| Formula | Case | Theory | Remark | O 1s binding energy shift without final-state effects, relative to the O average in the defect-free film [eV] | ΔEB(O 1s, initial state) with respect to the same site in the defect-free cell [eV] |
|---|---|---|---|---|---|
| amorphous In2O3 | O atom (bonded to 3 In; 3.96 Å from the defect) at interstitial H (charge -1; as a hydroxyl; nearest metals In at 2.6 Å, In at 2.7 Å, In at 3.0 Å, In at 3.1 Å and In at 3.2 Å) | DFT (r2SCAN) | not checked against measurements; a learned potential made the glass; it may ionize in a larger cell; metals trap two of the electrons, and in HSE06 such forms are almost never as stable as charge +1; includes a lasting rearrangement of the glass; without the cell's charged background, about 0.2 eV higher per unit of positive charge; with the core hole its sign may differ | -0.50 | -0.12 |
| amorphous phase of InGaZnO4 (3 K/ps quench) | O atom (bonded to 2 In and 2 Zn; 3.47 Å from the defect) at an O vacancy (charge +2; the missing O was bonded to 2 Ga and 1 Zn; nearest metals Ga at 1.9 Å, Zn at 1.9 Å, Ga at 2.0 Å, Zn at 3.2 Å and Zn at 3.3 Å) | DFT (r2SCAN) | not checked against measurements; a learned potential made the glass; without the cell's charged background, about 0.2 eV higher per unit of positive charge; with the core hole its sign may differ | 0.33 | 0.12 |
| In-Zn-O in the amorphous phase (In:Zn at. ratio 2:1) | O atom (bonded to 3 In and 1 Zn; 2.89 Å from the defect) at interstitial H (charge -1; as H on metal; nearest metals In at 1.9 Å, In at 2.1 Å, In at 3.6 Å, In at 3.7 Å and In at 3.8 Å) | DFT (r2SCAN) | not checked against measurements; a learned potential made the glass; usually not the lowest form at this charge; without the cell's charged background, about 0.2 eV higher per unit of positive charge; with the core hole its sign may differ | 0.22 | -0.02 |
| amorphous mixed oxide of indium, gallium and zinc in the atomic proportions 1:3:2 | O atom (bonded to 2 In and 1 Ga; 3.19 Å from the defect) at an O vacancy holding one H (charge -1; as H on metal; the missing O was bonded to 1 In, 1 Ga and 1 Zn; nearest metals Zn at 1.5 Å, Ga at 1.6 Å, In at 2.4 Å, Ga at 3.1 Å and Zn at 3.3 Å) | DFT (r2SCAN) | not checked against measurements; a learned potential made the glass; the structure isn't a minimum in HSE06; metals trap two of the electrons, and in HSE06 such forms are almost never as stable as charge +1; without the cell's charged background, about 0.2 eV higher per unit of positive charge; with the core hole its sign may differ | -0.61 | -0.13 |
| amorphous mixed oxide of indium, gallium and zinc in the atomic proportions 1:1:4 | O atom (bonded to 1 In and 3 Zn; 3.26 Å from the defect) at an O vacancy (charge 0; the missing O was bonded to 1 In, 1 Ga and 1 Zn; nearest metals Ga at 1.4 Å, In at 1.8 Å, Zn at 2.5 Å, In at 3.5 Å and In at 3.5 Å) | DFT (r2SCAN) | not checked against measurements; a learned potential made the glass; with the core hole its sign may differ | 0.18 | 0.05 |
| amorphous In-Ga-Zn oxide (In:Ga:Zn = 3:2:1) | O atom (bonded to 3 In and 1 Ga; 3.46 Å from the defect) at an O vacancy (charge +2; the missing O was bonded to 2 In and 2 Ga; nearest metals In at 2.2 Å, Ga at 2.2 Å, Ga at 2.3 Å, In at 2.4 Å and In at 3.0 Å) | DFT (r2SCAN) | not checked against measurements; a learned potential made the glass; includes a lasting rearrangement of the glass; without the cell's charged background, about 0.2 eV higher per unit of positive charge; with the core hole its sign may differ | 0.43 | 0.23 |
| amorphous mixed oxide of indium, gallium and zinc in the atomic proportions 2:1:2 | O atom (bonded to 2 In and 1 Ga; 3.92 Å from the defect) at interstitial H (charge -1; as H on metal; nearest metals In at 1.8 Å, Zn at 1.8 Å, In at 3.0 Å, Zn at 3.1 Å and Zn at 3.2 Å) | DFT (r2SCAN) | not checked against measurements; a learned potential made the glass; usually not the lowest form at this charge; without the cell's charged background, about 0.2 eV higher per unit of positive charge; with the core hole its sign may differ | 0.09 | 0.15 |
| In-Ga-O in the amorphous phase (In:Ga at. ratio 1:2) | O atom (bonded to 2 In and 2 Ga; to 1 In and 2 Ga without the defect; 3.17 Å from the defect) at an O vacancy holding one H (charge -1; as H on metal; the missing O was bonded to 4 Ga; nearest metals Ga at 1.7 Å, Ga at 2.0 Å, Ga at 2.2 Å, Ga at 2.2 Å and Ga at 3.3 Å) | DFT (r2SCAN) | not checked against measurements; a learned potential made the glass; it may ionize in a larger cell; metals trap two of the electrons, and in HSE06 such forms are almost never as stable as charge +1; without the cell's charged background, about 0.2 eV higher per unit of positive charge; with the core hole its sign may differ | -0.10 | 0.10 |
| amorphous In-Ga-Zn oxide (In:Ga:Zn = 2:3:1) | O atom (bonded to 2 In and 1 Ga; 3.96 Å from the defect) at an O vacancy (charge +2; the missing O was bonded to 1 In and 2 Ga; nearest metals In at 2.2 Å, Ga at 2.2 Å, Ga at 2.3 Å, In at 3.4 Å and Zn at 3.4 Å) | DFT (r2SCAN) | not checked against measurements; a learned potential made the glass; without the cell's charged background, about 0.2 eV higher per unit of positive charge; with the core hole its sign may differ | 0.20 | 0.34 |
| amorphous mixed oxide of indium, gallium and zinc in the atomic proportions 5:1:6 | O atom (bonded to 1 Ga and 3 Zn; 2.75 Å from the defect) at an O vacancy holding one H (charge +1; as H on metal; the missing O was bonded to 1 In, 1 Ga and 1 Zn; nearest metals Ga at 1.8 Å, Zn at 2.0 Å, In at 2.5 Å, Zn at 3.3 Å and In at 3.8 Å) | DFT (r2SCAN) | not checked against measurements; a learned potential made the glass; without the cell's charged background, about 0.2 eV higher per unit of positive charge; with the core hole its sign may differ | 0.72 | -0.06 |
| amorphous In-Ga-Zn oxide (In:Ga:Zn = 5:1:3) | O atom (bonded to 3 In and 1 Zn; 3.05 Å from the defect) at an O vacancy holding two H (charge +2; as one H on metal and a hydroxyl; the missing O was bonded to 3 In and 1 Zn; nearest metals In at 2.0 Å, In at 2.5 Å, In at 2.6 Å, Zn at 2.6 Å and In at 3.6 Å) | DFT (r2SCAN) | not checked against measurements; a learned potential made the glass; without the cell's charged background, about 0.2 eV higher per unit of positive charge; with the core hole its sign may differ | 0.33 | 0.14 |
| amorphous In-Ga-Zn oxide (In:Ga:Zn = 2:1:1) | O atom (bonded to 1 Ga and 2 Zn; to 1 Ga and 3 Zn without the defect; 3.32 Å from the defect) at an O vacancy (charge +2; the missing O was bonded to 1 In, 2 Ga and 1 Zn; nearest metals Ga at 2.1 Å, Ga at 2.2 Å, In at 2.7 Å, Ga at 3.0 Å and Zn at 3.1 Å) | DFT (r2SCAN) | not checked against measurements; a learned potential made the glass; includes a lasting rearrangement of the glass; without the cell's charged background, about 0.2 eV higher per unit of positive charge; with the core hole its sign may differ | -0.20 | -0.08 |
| In-Ga-O in the amorphous phase (In:Ga at. ratio 1:1) | O atom (bonded to 2 In and 2 Ga; 3.60 Å from the defect) at an O vacancy (charge +2; the missing O was bonded to 1 In and 2 Ga; nearest metals Ga at 1.8 Å, In at 2.3 Å, Ga at 2.7 Å, Ga at 2.8 Å and In at 3.2 Å) | DFT (r2SCAN) | not checked against measurements; a learned potential made the glass; includes a lasting rearrangement of the glass; without the cell's charged background, about 0.2 eV higher per unit of positive charge; with the core hole its sign may differ | 0.17 | 0.03 |
| amorphous mixed oxide of indium, gallium and zinc in the atomic proportions 10:1:1 | O atom (bonded to 2 In and 1 Ga; 3.94 Å from the defect) at an O vacancy (charge 0; the missing O was bonded to 3 In; nearest metals In at 1.7 Å, In at 2.1 Å, In at 2.1 Å, In at 3.1 Å and In at 3.6 Å) | DFT (r2SCAN) | not checked against measurements; a learned potential made the glass; with the core hole its sign may differ | -0.45 | 0.04 |
| amorphous Ga2O3 | O atom (bonded to 3 Ga; 3.98 Å from the defect) at an O vacancy holding two H (charge 0; as two H on metals; the missing O was bonded to 3 Ga; nearest metals Ga at 1.7 Å, Ga at 1.9 Å, Ga at 2.1 Å, Ga at 2.9 Å and Ga at 3.2 Å) | DFT (r2SCAN) | not checked against measurements; a learned potential made the glass; with the core hole its sign may differ | -0.37 | 0.07 |
| amorphous mixed oxide of indium, gallium and zinc in the atomic proportions 1:2:1 | O atom (bonded to 2 In, 1 Ga and 1 Zn; 2.94 Å from the defect) at an O vacancy (charge 0; the missing O was bonded to 1 Ga and 3 Zn; nearest metals Zn at 1.5 Å, Zn at 1.6 Å, Zn at 1.6 Å, Ga at 2.7 Å and In at 3.5 Å) | DFT (r2SCAN) | not checked against measurements; a learned potential made the glass; with the core hole its sign may differ | -0.36 | -0.09 |